Calculated properties

DFT (r2SCAN) run on Gd2YH4 [P-3m1, trigonal] finished: largest site-resolved magnetic moment = 7.01 Bohr magnetons, net magnetization = 0.00 T, absolute value of the spin polarization at EF = 0.0 %, E(lowest non-FM order) − E(FM) = -16.9 meV per magnetic atom
an optimally tuned hybrid (PBE-based, with a spin-orbit correction) run on CsBiF6 [R-3, rhombohedral] finished: min. direct gap minus Eg (optimally tuned hybrid DFT) = 0.30 eV
r²SCAN+D4 run on SOCl2 [C2, monoclinic] finished: ΔHf = -0.49 eV atom⁻¹
hybrid DFT (HSE06) run on K2V(CN2)2N [Cmm2, orthorhombic] finished: theoretical Eg^dir = 2.38 eV